First-principles data

| compound | system | theory | remark | result |
|---|---|---|---|---|
| ninth transition state in the aqueous cleavage of the Si-N bond of Si(NH2)2F-NHSiH3 (a cluster model of silicon nitride) by water (helped by H2SO4) | 3 further explicit waters, etchant at 1 mol/L, its parts already together, associative path; at this point: Si-N breaks | ωB97M-V/SMD//B3LYP-D4 | - | Wiberg bond index of the Si–N bond to the leaving group 0.05; IAO net charge q(Si) of the central atom 1.90 e; intrinsic atomic orbital (IAO) charge of the departing nitrogen -1.03 e |
| outward diffusion of O at the Ru(10-10) surface | 1.4 O atoms/nm², from its most stable site up to 2.15 Å deep to that on the surface | rev-vdW-DF2 | - | energy barrier for the entire pathway, neglecting zero-point vibrational energy 0.11 eV; zero-point vibrational energy (ZPVE) correction to the barrier height -0.02 eV; frequency prefactor evaluated at 300 °C 7.8e+12 s⁻¹ |
| pristine Cu(111) | reaction Ru(tmm)(CO)3 → Ru(CO)3* + tmm* (Ru(tmm)(CO)3 = tricarbonyl(trimethylenemethane)ruthenium) at a full inhibitor layer of 1-octanethiol (bound by OctSH → C8H17S* + ½ H2; 6.1 per nm²), 1.48 nm² supercell, gas pressure 10 Pa | transition-state theory on rev-vdW-DF2//r2SCAN+rVV10 | not checked against measurements; from a constrained structure, not a true saddle; the inhibitors move aside, over an unknown barrier; with estimated vibrations | base-10 logarithm of the unimolecular rate constant from the adsorbed state in s⁻¹ at 250 °C -71.9 |
| AlCl + H → Al + HCl (all species adsorbed on Al-terminated Al3Ti(110)) | - | r2SCAN+rVV10//rev-vdW-DF2 | the same calculation in rev-vdW-DF2 missed its lab check | activation barrier from reactants adsorbed at infinite separation 2.16 eV |
| otherwise hydrogen-terminated Si(001) 2x1 surface with rebonded SB-type steps | reaction PH3(g) → PH2* + H* (dissociative adsorption) at the two atoms of the upper terrace's last dimer (bare Si and bare Si), 4.73 nm² simulation cell | transition-state theory on HSE06-D3(BJ)//r2SCAN+rVV10 | r2SCAN+rVV10 missed its lab check on barriers | log10 of the surface reaction rate constant in s⁻¹, starting from the adsorbed state, at 1000 °C 10.6 |
| rearranged form of amorphous SiO2 with free OH, after adsorbing 2.8 HCl per nm² | removal of one surface atom as H2O(g), 1.45 nm² cell | RPBE//r2SCAN+rVV10 | not checked against measurements; a rebuilt layer, which a real surface needn't reach; an upper bound; one patch of a glass that a learned potential made | energy cost of removal at the easiest site found, with any ligands abstracted from the surface 0.32 eV |
| gas-phase dissociative electron attachment e⁻ + WO(NMe2) → WO⁻ + NMe2 | - | CCSD(T)//ωB97X-D3(BJ) | not checked against measurements | minimum energy thermochemically required for the reaction at 0 K 2.51 eV |
| a-SiCN:H (39 at.% H, Si36N22C28H54) | one H2O molecule | transition-state theory on r2SCAN+rVV10 | not checked against measurements; the glass is a bond-switching model; may hold only below about 10^3 Pa; for the intact gas, which may also react with the glass; uncertain by an order of magnitude or more; a real film may be far more permeable | log10 P (P in mol m⁻¹ s⁻¹ Pa⁻¹, dilute gas, 25 °C, median of 5 cells) -15.9 |
| wurtzite GaN with In on 33.3% of the cation sites | (0001) film at +2% biaxial strain, one quasi-random Ga32In16N48 cell | r2SCAN | not checked against measurements | piezoelectrically stiffened longitudinal sound velocity along the c axis 6.90 km s⁻¹ |
| Al0.75Sc0.25N, layered hexagonal, buckling suppressed by constraint, Ti dopant on 12.5% and compensating V_cation on 4.17% of cation sites | fully relaxed, single Al28Sc12Ti6N48 SQS | LDA | not checked against measurements | energy above the wurtzite phase -1.9 meV per formula unit |
| vacancy-compensated Mg-doped Hf0.5Zr0.5O2 (monoclinic, P21/c) with 3.12% Mg on cation sites and 1.56% vacancies on O sites | coherent with the (111) plane of the polar phase at 0% biaxial strain, in its own most stable orientation, one SQS supercell (Zr16Hf15MgO63) | r2SCAN+rVV10 | the monoclinic phase is strongly distorted | crystal density 7.629 g/cm^3; effective phonon frequency of the polar modes 269 cm^-1 |
| amorphous Ta2O5 film surface with an areal OH density of 4.7/nm² | reaction [C5H13O2Si]* + Ru(tmm)(CO)3 → [C5H13O2Si]Ru(tmm)(CO)2* + CO (Ru(tmm)(CO)3 = tricarbonyl(trimethylenemethane)ruthenium) at a full inhibitor layer of trimethoxy(propyl)silane (bound by Si(nPr)(OMe)3 + H* → SiC5H13O2* + CH4O; 1.6 per nm²), 1.27 nm² supercell, gas pressure 10 Pa | transition-state theory on optB88-vdW//r2SCAN+rVV10 | not checked against measurements; an unconfirmed saddle; one patch of a glass that a learned potential made; the slab has a lower form; with estimated vibrations | log10 of the net rate per site in s⁻¹ at 150 °C, ignoring competing reactions -12.9; log10 of the net rate per site in s⁻¹ at 250 °C, ignoring competing reactions -10.5; log10 of the net rate per site in s⁻¹ at 350 °C, ignoring competing reactions -8.9 |